DFT results

According to DFT (PBE), the (010) facet of TaNbO₅ [P2₁/m, No. 11] (7.7 Å film) (remark: doubtful: it includes the strain energy of another functional's geometry) has a surface formation energy of 0.57 J/m².